Calculated properties

With LDA on r2SCAN+rVV10 geometries, we obtain for a slab model of the monoclinic HfO₂ (001) surface (P21/c, free-standing, 6 cation layers) (2×1 cell, bare, La–F codoped (1 La for Hf, 1 F for O) per 53 Å² cell, dopants in the middle layers) (remark: not checked against measurements) an E_sol(La), hexagonal La₂O₃ and HF consumed, monoclinic HfO₂ and H₂O released of -0.009 eV per La and a size of the change in the vacuum-level discontinuity caused by doping of 0.31 eV. With LDA on r2SCAN+rVV10 geometries, we obtain for a free-standing α-Al₂O₃(0001) slab (corundum, R3̄c) with 7 cation layers (1 La on Al sites per 78 Å² surface cell, in the second cation layer, 2×2 supercell, bare, hkl referred to 4.8 × 4.8 × 13.0 Å) (remark: not checked against measurements) a solution energy (taking up hexagonal La2O3 and giving off corundum) of 3.071 eV per La and a change in E_vac(dopant side) − E_vac(far side) due to doping of -0.99 eV. With one-shot HSE06 on r2SCAN+rVV10 orbitals and geometries, we obtain for a freestanding ZrO₂ membrane with (111) faces and 6 cation layers, derived from the polar oIII polymorph (Pca2_1) (polar axis c, with 1 × (OH⁻ added on the positive face and H⁺ added on the negative face), doped with 1 La for Zr and 1 interstitial H per 46 Å² cell, dopants in the outermost cation layer at the polarization's negative face) (remark: not checked against measurements) a doping reaction energy (reactants: H₂O and hexagonal La₂O₃, by-product: monoclinic ZrO₂) of -1.641 eV per La. Calculations on a freestanding Hf₀.₅Zr₀.₅O₂ membrane with (100) faces and 6 cation layers, derived from the polar oIII polymorph (Pca2_1) (polar axis c, Hf and Zr in alternate planes, 1×2 cell, bare, doped with 1 La for Hf and 1 F for O per 51 Å² cell, dopants in the middle layers) with one-shot HSE06 on r2SCAN+rVV10 orbitals and geometries (remark: not checked against measurements) yield an E_sol(La), hexagonal La₂O₃ and HF consumed, monoclinic HfO₂ and H₂O released of -0.211 eV per La. Calculations on a free-standing (101) film of 6 cation layers cut from anatase (I41/amd) TiO2 (2×1 cell, bare, doped with 1 La for Ti and 1 interstitial H per 39 Å² cell, dopants in the outermost cation layer) with LDA on r2SCAN+rVV10 geometries (remark: not checked against measurements) yield a solution energy (taking up hexagonal La2O3 and H2O and giving off rutile TiO2) of -0.278 eV per La and a change in E_vac(dopant side) − E_vac(far side) due to doping of -2.19 eV. With PBEsol on r2SCAN+rVV10 geometries, we obtain for a free-standing (0001) film of 7 cation layers cut from wurtzite (P63mc) AlN (2×2 cell, with 3 × (OH⁻ added on the positive face and H⁺ added on the negative face), doped with 1 La for Al per 33 Å² cell, dopants in the outermost cation layer at the polarization's positive face) (remark: not checked against measurements; includes a lasting rearrangement of the host) a solution energy (taking up rock-salt LaN and giving off wurtzite AlN) of -1.375 eV per La.